## InAs(110) clean surface, neutral Sb atom on As's site, in-plane supercell area 1.57 nm²
HSE06-D3(BJ)//r2SCAN+rVV10 results
remark: r2SCAN+rVV10 missed its lab check
segregation energy from the 6th layer to the outermost layer, negative when segregation is favoured: -0.27 eV
ΔE_seg(L6→L2), negative for favourable segregation: -0.03 eV
segregation energy from the sixth atomic layer to the third atomic layer, negative if favourable: -0.07 eV
energy of the atom in the fourth layer relative to the sixth layer: -0.01 eV

## Ge(110):H, neutral Pb atom on Ge's site, in-plane supercell area 1.36 nm²
ωB97M-V//r2SCAN+rVV10 results
remark: r2SCAN+rVV10 missed its lab check
segregation energy from the 6th layer to the outermost layer, negative when segregation is favoured: 0.14 eV
ΔE_seg(L6→L2), negative for favourable segregation: -0.08 eV
segregation energy from the sixth atomic layer to the third atomic layer, negative if favourable: -0.02 eV
energy of the atom in the fourth layer relative to the sixth layer: -0.01 eV

## clean GaAs(110) with its in-plane lattice constants changed by +3.0%, neutral Al atom on Ga's site, in-plane supercell area 1.44 nm²
r2SCAN+rVV10 results
remark: this method missed its lab check
segregation energy from the 6th layer to the outermost layer, negative when segregation is favoured: 0.21 eV
ΔE_seg(L6→L2), negative for favourable segregation: -0.03 eV
segregation energy from the sixth atomic layer to the third atomic layer, negative if favourable: 0.01 eV
energy of the atom in the fourth layer relative to the sixth layer: 0.00 eV

## InN(10-10) clean surface, neutral Ca atom on In's site, in-plane supercell area 1.61 nm²
RPBE//r2SCAN+rVV10 results
remark: r2SCAN+rVV10 missed its lab check; may include the trapping of the dopant's carrier
segregation energy from the 6th layer to the outermost layer, negative when segregation is favoured: -1.25 eV
ΔE_seg(L6→L2), negative for favourable segregation: -0.04 eV
segregation energy from the sixth atomic layer to the third atomic layer, negative if favourable: -0.19 eV
energy of the atom in the fourth layer relative to the sixth layer: -0.01 eV

## clean InSb(110), neutral N atom on Sb's site, 1.80 nm² cell
rev-vdW-DF2//r2SCAN+rVV10 results
remark: r2SCAN+rVV10 missed its lab check
segregation energy from the 6th layer to the outermost layer, negative when segregation is favoured: -0.04 eV
ΔE_seg(L6→L2), negative for favourable segregation: -0.28 eV
segregation energy from the sixth atomic layer to the third atomic layer, negative if favourable: 0.09 eV
energy of the atom in the fourth layer relative to the sixth layer: -0.06 eV